With LDA, we obtain for Mg7BiTe8 in P-4m2 (far pair) (remark: doubtful: the moment doesn't fit the electron count, so bands are partly filled on this k-mesh) a total spin moment ms of the cell of 1.556 Bohr magnetons and a largest local spin magnetic moment μ_spin of 0.205 Bohr magnetons.
With PBEsol, we obtain for a neutral cadmium monovacancy (site 4 of 5) in Cd5ZnS3Se3 in Cm (supercell size: 24 atoms) (remark: doubtful) a total spin moment ms of the cell of 0.440 Bohr magnetons and a largest local spin magnetic moment μ_spin of 0.101 Bohr magnetons.
With PBEsol, we obtain for indium replacing tellurium in rubidium hexachlorotellurate in I4/m (1 of 4 replaced) (remark: doubtful) a total spin moment ms of the cell of 0.218 Bohr magnetons and a largest local spin magnetic moment μ_spin of 0.014 Bohr magnetons.
Calculations on In substituting for Zn (site 1 of 3) in Cd2HgZn3S6 in P3m1 (1 in 12) with r²SCAN+D3(BJ)-ATM (remark: doubtful: the moment doesn't fit the electron count, so bands are partly filled on this k-mesh) yield a total spin moment ms of the cell of 0.556 Bohr magnetons and a largest local spin magnetic moment μ_spin of 0.088 Bohr magnetons.